Simulation summary

| Compound | Symmetry | System | Method | Remark | Result |
|---|---|---|---|---|---|
| single Ge atom adsorbed on the pristine β-Mo2N(001) surface | - | - | transition-state theory on r2SCAN+rVV10 with rev-vdW-DF2's prefactor | this method missed its lab check on barriers; the slab's magnetism may be an artefact | hopping rate per path in the easiest direction at 25 °C 2.1e-11 s⁻¹; hopping rate per path in the easiest direction at 100 °C 1e-06 s⁻¹; hopping rate per path in the easiest direction at 250 °C 0.23 s⁻¹; hopping rate per path in the easiest direction at 400 °C 210 s⁻¹ |
| breaking of the Si–O bond by an aqueous HF2⁻ ion in a Si(OH)3-OSi(NH2)3 cluster representing silicon oxynitride | - | 3 further explicit waters, etchant at 1 mol/L, associative path | LC-ωPBE-D3(BJ)/SMD//B3LYP-D4 | this method missed its lab check; the change with temperature is unreliable | log10 of the pseudo-first-order Eyring rate constant per bond in s⁻¹ at 80 °C and 1 mol/L etchant 5.7 |
| CuAu-I ordered As2GaIn | P-4m2, no. 115 | defect pair of a missing As atom and a Be substitutional on Ga, an ordered alloy, in its lowest form at each charge | HSE06 hybrid DFT | not checked against measurements | minimum principal component of the elastic dipole tensor for q = 0 (positive = expansive) -17.3 eV; intermediate eigenvalue of the elastic dipole tensor in charge state 0 (positive for lattice expansion) -6.9 eV; largest principal value of the elastic dipole tensor in charge state 0 (positive for lattice expansion) -1.6 eV |
| amorphous silicon oxycarbide with 9% C and no H (modelled as Si42C10O64) | - | reaction Si-C + HBr → Si-Br + H-C of one molecule with one Si-C bond, at one 1.85 Å bond picked as typical, with the attacked Si bonded to 3 O and 1 C, and the leaving C to 4 Si at angles of 106°, 114° and 122° to the bond | PBE0-D3(BJ) on r2SCAN+rVV10 geometries | the glass is a bond-switching model | calculated gamma-point energy gap of the simulation cell before exposure to the molecule 6.71 eV; calculated Γ–Γ gap of the periodic cell at the reactant-complex geometry 6.66 eV; calculated Γ-point band gap of the product supercell 6.67 eV |
| diamond cubic Si | Fd-3m | Pt on Si's site next to Se on Si's site, charge +1, spin 1/2, about C1 symmetry, nucleus: Si with 4 Si at 2.35 to 2.36 Å, 3.87 Å from the atom with the most spin | r2SCAN on HSE06 geometries | sensitive to the k-mesh; rough, as it's sensitive to the k-mesh; the isotropic part lacks core polarization | isotropic hyperfine interaction with the ²⁹Si nucleus -37.4 MHz; A_dip(²⁹Si) (A∥ = A_iso + 2A_dip) -4.77 MHz |
| MgZnO2 (Pmc21) with Zr on 6.25% of the Mg sites (1.3×10²¹ cm⁻³) | - | ordered alloy, periodic array of neutral dopants, at the undoped r2SCAN lattice | r2SCAN meta-GGA | not checked against measurements | Δ_SOC(EF − EC) for the undoped host with rigid bands at the same electron concentration n -0.001 eV |
| anatase titanium(IV) oxide | I41/amd, no. 141 | defect pair of a Mg substitutional on Ti and a F substitutional on O, charge 0, spin 1/2, about C2v symmetry, nucleus: F with 1 Mg at 2.08 Å and 2 Ti at 2.08 Å, part of the defect, 4.25 Å from the atom with the most spin | r2SCAN on HSE06 geometries | this charge is never the stable one; in a test radical the isotropic part was over 25% off the all-electron value | ¹⁹F isotropic hyperfine interaction A_iso -0.11 MHz; anisotropic hf coupling A_aniso of ¹⁹F (A∥ = A_iso + 2A_aniso) 0.77 MHz |
| CH2NH2* → CH2NH* + H*, Al/Cu-terminated θ-CuAl2(101) | - | - | optB88-vdW//rev-vdW-DF2 | the same calculation in rev-vdW-DF2 missed its lab check | intrinsic activation energy of the surface step, from the adsorbed reactant 1.15 eV |